Calculated properties

Os (space group P63/mmc), La(Os) defect | r2SCAN | net Bader charge of lanthanum 1.00 e | μ(La) 0 μB | relaxation volume ΔV_rel 11.5 Å³ | minimum La-Os distance 2.77 Å